Computed values

We ran r2SCAN molecular dynamics on the recoil ejection of AlBr from the surface of (111) surface of aluminum, initially bare, with 3.6 bromine atoms added per square nanometer (single 2.862 eV recoil event, entire AlBr fragment knocked perpendicularly away from the surface, initially held by 6 Al–Al bonds with its Al atom 2.35 Å lower than the highest atom, lateral cell area 0.83 nm², 0 K) and found that its maximum restoring force on AlBr is 1.54 eV/Å, its AlBr displacement along the outward normal at peak force is 1.61 Å, its polar emission angle of AlBr on clearing the surface is 5 degrees, its E∥ of AlBr as it clears the surface is 0.00 eV, its internal kinetic energy of AlBr at the moment of escape is 0.02 eV and its slab kinetic energy as AlBr clears the surface is 0.21 eV.